Calculated properties

1. 4H-SiC in P63mc, S on C's site, 4H polytype, hexagonal (h) C site, neutral, 1e20 defects/cm³, averaged over directions: PBEsol (partly with r2SCAN force constants) + T-matrix and Boltzmann transport (remark: the same calculation in r2SCAN missed its lab check; from a small supercell, whose images affect the defect strongly) lattice thermal conductivity at 300 K with defect scattering from the mass difference only 339 W/m·K, lattice thermal conductivity at 300 K with defect scattering from force-constant changes only 243 W/m·K
2. amorphous phase of La2O3, reaction La-O + HF → La-F + H-O of one molecule with one La-O bond, at one 2.39 Å bond picked for a low transition state and for a low product, with the attacked La bonded to 6 O, and the leaving O to 3 La at angles of 105° and 106° to the bond, in the product: r2SCAN+rVV10 (remark: a learned potential made the glass; other bonds change too; the molecule falls apart with no barrier; the attacked bond doesn't fully break) Bader charge on La at the site of attack 2.14 e, net Bader charge on the departing O -1.41 e, Bader charge of the molecule-derived F -0.83 e, partial charge (Bader) on the transferred H 0.64 e
3. bare (110) face of tungsten, reaction [C6H13S]* + HfCp(NMe2)3 → NMe2* + [C6H13S]Hf(C5H5)(NMe2)2 (HfCp(NMe2)3 = (cyclopentadienyl)tris(dimethylamido)hafnium) at a full inhibitor layer of hexanethiol (bound by HexSH → C6H13S* + ½ H2; 6.1 per nm²), less one molecule per cell,, lateral cell area: 1.48 nm²: r2SCAN+rVV10 (remark: not checked against measurements; from a constrained structure, not a true saddle; the reference layer relaxed to a lower form) energy of the transition state with respect to the separated reactants 6.35 eV, activation barrier from the adsorbed state 7.12 eV
4. Σ33 (225)[1-10] symmetric tilt grain boundary in fcc Au: DFT-r2SCAN (remark: may include another fault beside the boundary; a lower structure may exist; may depend on the cell's size) shortest Au-Au contact 2.72 Å
5. disordered RuO2 layer on Ru(0001), with 3.8 OH per nm² (a model of ruthenium's native oxide), HfCl4 adsorbed on a full inhibitor layer of acetylacetone (enol) (bound by Hacac + OH* → C5H7O2* + H2O; 2.5 per nm²), less one molecule per cell,, 1.57 nm² cell, gas at 10 Pa: transition-state theory on optB88-vdW//r2SCAN+rVV10 (remark: not checked against measurements; its electronic state is in doubt; one patch of a glass that a learned potential made; with estimated vibrations) log10 of the equilibrium site occupancy (fraction of sites) by the intact molecule at 250 °C, neglecting reactions 0.0
6. zinc-blende GeSi in F-43m, substitutional Zr on the Ge site, ordered configuration, 1×10²⁰ cm⁻³ neutral defects, Zr displaced from the lattice site on relaxation: HSE06 (partly with r2SCAN force constants) + T-matrix and Boltzmann transport (remark: the same calculation in r2SCAN missed its lab check; from a small supercell, whose images affect the defect strongly; the real, disordered material conducts heat much less well) average inverse relaxation time for phonon-defect scattering at 0.5 THz 0.043 ns⁻¹, average inverse relaxation time for phonon-defect scattering at 1 THz 0.76 ns⁻¹, average inverse relaxation time for phonon-defect scattering at 1.5 THz 5.0 ns⁻¹, average inverse relaxation time for phonon-defect scattering at 2 THz 33 ns⁻¹, average inverse relaxation time for phonon-defect scattering at 3 THz 120 ns⁻¹, average inverse relaxation time for phonon-defect scattering at 4 THz 79 ns⁻¹
7. a free-standing (010) film of 6 cation layers cut from monoclinic (P21/c) ZrO2, at -1.5% biaxial strain, bare: r2SCAN+rVV10 (remark: the same calculation in HSE06 missed its lab check; the k-mesh can miss a band edge) mean bulk-based ionization potential (IP) of the top and bottom surfaces 8.25 eV
8. reactant complex of the gas-phase reaction HfCpCl3 + Si(OCH3)(OSiH3)3 → Hf(CH3O)Cl3 + Si(OSiH3)3(cyclo[CHCHCHCHCH]), singlet; second reactant: a molecular model of a methoxy group; surface modeled: silica: r2SCAN-D4//ωB97X-D3(BJ) (remark: not checked against measurements) H − H(separated reactants) at 298 K -21.5 kJ/mol
9. the gas-phase dissociative ionization e⁻ + ZnMe2(py) → ZnMe2⁺ + pyridine + 2 e⁻, py: pyridine: PBE0-D3(BJ)//ωB97X-D3(BJ) (remark: not checked against measurements) reaction threshold energy from thermochemistry at 0 K 9.18 eV
10. reaction TeOF⁺(g) → TeO⁺(g) + F(g): ωB97M-V//ωB97X-D3(BJ) (remark: not checked against measurements) D(0 K) 3.56 eV
11. gallium(III) nitride (GaN), substitutional As on the N site, spin magnetic moments of 1 and 0 μB in charge states +1 and 0, respectively: HISS (remark: such barriers missed their lab check, and real ones can be far lower) Marcus-theory energy barrier to hole capture, initial charge 0 0.00 eV
12. aqueous half-reaction [CrO2F3]⁻ + H2O + 3 H⁺ + 3 e⁻ ⇌ [CrF3(OH)(H2O)2]⁻: r2SCAN-D4/SMD//B3LYP-D4 with no outer waters (remark: the same calculation in ωB97M-V/SMD missed its lab check; the method's mean absolute error on like measurements is 0.26 V) E°_red (vs. SHE) 0.96 V
13. gas-phase dissociation GaMe2(NCO) → GaMe2 + NCO: CCSD(T)//ωB97X-D3(BJ) (remark: not checked against measurements) dissociation energy at 0 K 4.78 eV
14. clean Si(001)-2×1, band of the symmetric Si-Cl stretch of Cl bonded to Si (one mode per cell) at the reacting site after the step SiH2Cl2(g) → SiHCl2* + H* (at the two atoms of one dimer (bare Si and bare Ge)), 2.4 nm² cell: rev-vdW-DF2 (remark: the product may have lower forms) ν̃_harm 497 1/cm
15. hexagonal YRh3Si2 in P6/mmm, r2SCAN-optimized geometry: r2SCAN+SOC + Boltzmann transport with a constant relaxation time (remark: the same calculation in r2SCAN missed its lab check on Hall coefficients for a constant mean free path; so anisotropic that a polycrystal's value can lie far from the mean) weak-field ordinary Hall coefficient at 295 K with the magnetic field along the a axis 1.16 ×10⁻¹⁰ m³/C, ordinary part of the weak-field Hall coefficient at 295 K for H//c (RH < 0 if electron-like) -7.28 ×10⁻¹⁰ m³/C, orientationally averaged weak-field ordinary Hall coefficient at 295 K -1.66 ×10⁻¹⁰ m³/C
16. amorphous Ga-Zn oxide (Ga:Zn = 1:1), O atom (bonded to 1 Ga and 3 Zn; 3.13 Å from the defect) at interstitial H (charge +1; as a hydroxyl; nearest metals Ga at 2.4 Å, Ga at 2.5 Å, Ga at 2.5 Å, Zn at 2.6 Å and Zn at 2.7 Å): LAK on r2SCAN geometries (remark: such values missed their lab check; a learned potential made the glass) NQCC C_Q for ¹⁷O -2.40 MHz